Computed values

Crystal	Space group	Functional	Result	measured
NiGeO$_3$	C2/m, #12	r2SCAN+U	density 5.57 g/cm³; energy above competing phases 36 meV/atom	-
AsSe	P2$_1$/c, #14	r2SCAN+rVV10	density 4.68 g/cm³; energy above competing phases 27 meV/atom; cohesive energy 2.97 eV/atom	AsSe (monoclinic, P21/c): density = 4.811 g/cm³
In2SnTe3	P3m1	r2SCAN+rVV10	density 5.76 g/cm³; energy above competing phases 27 meV/atom; cohesive energy 3.05 eV/atom; states at Fermi level 0.07 per eV per atom	-
Sc$_2$MgB$_6$	R$\bar{3}$m, #166	r²SCAN	density 3.33 g/cm³; energy above competing phases 25 meV/atom; cohesive energy 5.86 eV/atom; states at Fermi level 0.22 per eV per atom	-
LiCuO2	Pmmm	r2SCAN+U	density 3.07 g/cm³; energy above competing phases 71 meV/atom	-
CuGeSi$_3$	P$\bar{3}$m1, #164	SCAN	density 3.96 g/cm³; states at Fermi level 0.06 per eV per atom	-
BaAu$_2$Ge$_2$	I4/mmm, #139	r²SCAN	density 9.83 g/cm³; energy above competing phases 14 meV/atom; cohesive energy 3.85 eV/atom; states at Fermi level 0.35 per eV per atom	-
PrAgO$_2$	R$\bar{3}$m, #166	r2SCAN+rVV10	density 6.20 g/cm³	-